Calculated properties

Task: estimate the a collision-limit estimate on ωB97M(2)//PBE0-D3(BJ) result for the gas-phase reaction Hf(vinyl)4 → Hf(vinyl)3 + vinyl (remark: not checked against measurements).
Answer: log10 of an upper bound on the high-pressure rate constant in s⁻¹ (200 °C) -20.1, log10 of an upper bound on the high-pressure rate constant in s⁻¹ (300 °C) -13.2 and log10 of an upper bound on the high-pressure rate constant in s⁻¹ (400 °C) -8.4